epsilon-hafnium dihydride in I4/mmm, (001) in-plane biaxial strain of -1.6% by PBE → density of states within about 0.2 eV of the Fermi level 0.206 states/eV per atom, mean Fermi velocity 4.337 10⁵ m/s
Zr2HfN3 in P-3m1 by WC → density of states within about 0.2 eV of the Fermi level 0.301 states/eV per atom
CoGe in Pm-3m by AM05 → density of states within about 0.2 eV of the Fermi level 0.883 states/eV per atom, mean Fermi velocity 2.927 10⁵ m/s, spin polarisation near the Fermi level -48.55 %, largest spin moment on one atom 0.616 μB, Drude plasma energy (mean over directions) 5.953 eV, resistivity times mean free path, ρλ (mean over directions) 7.945 10⁻¹⁶ Ω m²
AuCu3-type ScPd3 by LDA (VWN) → density of states within about 0.2 eV of the Fermi level 0.657 states/eV per atom, mean Fermi velocity 3.705 10⁵ m/s
CaCo2Ge2 in I4/mmm by SCAN → density of states within about 0.2 eV of the Fermi level 0.345 states/eV per atom
AlCu3 in Pmmm, on the lattice of NiCu3 by PBE → density of states within about 0.2 eV of the Fermi level 0.280 states/eV per atom
TiWRuIr in P4mm by PBE → density of states within about 0.2 eV of the Fermi level 0.956 states/eV per atom, mean Fermi velocity 2.848 10⁵ m/s
LiMgPdSb in F-43m by PBE → density of states within about 0.2 eV of the Fermi level 0.157 states/eV per atom, mean Fermi velocity 5.790 10⁵ m/s
MoC2 in P6/mmm, cell parameters taken from MoB2 by rSCAN → density of states within about 0.2 eV of the Fermi level 0.695 states/eV per atom, mean Fermi velocity 6.087 10⁵ m/s
LiAgSb2 in P4/nmm by PBEsol (remark: doubtful) → density of states within about 0.2 eV of the Fermi level 0.424 states/eV per atom
TaWNb2 in Fm-3m, cell parameters taken from TaWMo2 by LDA → density of states within about 0.2 eV of the Fermi level 0.923 states/eV per atom, mean Fermi velocity 6.816 10⁵ m/s
MgGeAs2 in P3m1 by PBEsol → density of states within about 0.2 eV of the Fermi level 0.283 states/eV per atom, mean Fermi velocity 2.797 10⁵ m/s
WMo in P21/m by PBE → density of states within about 0.2 eV of the Fermi level 0.514 states/eV per atom, mean Fermi velocity 7.403 10⁵ m/s
B2 TiOs in Pm-3m by WC → density of states within about 0.2 eV of the Fermi level 0.195 states/eV per atom, mean Fermi velocity 7.830 10⁵ m/s
HfVNb2N4 in P-6m2 by LDA → density of states within about 0.2 eV of the Fermi level 0.259 states/eV per atom
WTaGe2Si2 in P4/mmm by optB88-vdW → density of states within about 0.2 eV of the Fermi level 0.269 states/eV per atom
B2 YZn, (001) in-plane biaxial strain of -2% by r²SCAN → density of states within about 0.2 eV of the Fermi level 0.902 states/eV per atom, mean Fermi velocity 3.636 10⁵ m/s, Drude plasma energy (mean over directions) 4.424 eV, Drude plasma energy (in the basal plane) 4.272 eV, Drude plasma energy (along c) 4.714 eV, resistivity times mean free path, ρλ (mean over directions) 11.58 10⁻¹⁶ Ω m²
α-Sn in Fd-3m by PBE → density of states within about 0.2 eV of the Fermi level 0.080 states/eV per atom
rutile-type iridium oxide, (001) in-plane biaxial strain of +2.4% by LDA → density of states within about 0.2 eV of the Fermi level 0.502 states/eV per atom
silver subfluoride (Ag2F) by PBE → density of states within about 0.2 eV of the Fermi level 0.128 states/eV per atom
B1 titanium carbide, shear strain of +3.38% between the [110] and [001] directions by vdW-DF-cx → density of states within about 0.2 eV of the Fermi level 0.151 states/eV per atom, mean Fermi velocity 5.402 10⁵ m/s, Drude plasma energy (mean over directions) 3.664 eV, resistivity times mean free path, ρλ (mean over directions) 22.91 10⁻¹⁶ Ω m², energy relative to the unstrained cell 6.012 meV/atom, shear stress 5.808 GPa
MgPt in P-6m2 by PBE+SOC → density of states within about 0.2 eV of the Fermi level 0.466 states/eV per atom, mean Fermi velocity 7.757 10⁵ m/s
TiTaNb2N4 in P4mm, cell parameters taken from HfTaNb2N4 by PBE → density of states within about 0.2 eV of the Fermi level 0.475 states/eV per atom
Pt2Al3 in P-3m1 by PBEsol → density of states within about 0.2 eV of the Fermi level 0.173 states/eV per atom, Drude plasma energy (mean over directions) 5.434 eV, Drude plasma energy (in the basal plane) 5.933 eV, Drude plasma energy (along c) 4.266 eV, resistivity times mean free path, ρλ (mean over directions) 17.11 10⁻¹⁶ Ω m², resistivity times mean free path, ρλ (in the basal plane) 14.34 10⁻¹⁶ Ω m²
SrZn5 in P6/mmm, on the lattice of SrAg5 by WC → density of states within about 0.2 eV of the Fermi level 0.429 states/eV per atom
zirconium in Fm-3m by optB86b-vdW → density of states within about 0.2 eV of the Fermi level 1.462 states/eV per atom, mean Fermi velocity 4.977 10⁵ m/s, Drude plasma energy (mean over directions) 6.786 eV, resistivity times mean free path, ρλ (mean over directions) 5.736 10⁻¹⁶ Ω m²
AuCuIn in F-43m, cell parameters taken from AuAgIn by LDA → density of states within about 0.2 eV of the Fermi level 0.416 states/eV per atom, mean Fermi velocity 10.41 10⁵ m/s
Ge2SiC in P-4m2, uniaxial [001] strain of -3%, laterally clamped by PBE → density of states within about 0.2 eV of the Fermi level 0.050 states/eV per atom
D022 niobium trialuminide in I4/mmm by LDA → density of states within about 0.2 eV of the Fermi level 0.135 states/eV per atom
HfNbCSi in P4/mmm by PBE → density of states within about 0.2 eV of the Fermi level 0.447 states/eV per atom, mean Fermi velocity 4.874 10⁵ m/s
dibarium nitride in R-3m, shear strain of +4.5% between the [11-20] and [0001] directions by PBE → density of states within about 0.2 eV of the Fermi level 0.653 states/eV per atom, mean Fermi velocity 2.772 10⁵ m/s
IrRhPt2 in P3m1, cell parameters taken from IrRhAl2 by r²SCAN → density of states within about 0.2 eV of the Fermi level 1.387 states/eV per atom, mean Fermi velocity 3.350 10⁵ m/s, Drude plasma energy (mean over directions) 6.272 eV, Drude plasma energy (in the basal plane) 6.635 eV, Drude plasma energy (along c) 5.474 eV, resistivity times mean free path, ρλ (mean over directions) 5.526 10⁻¹⁶ Ω m²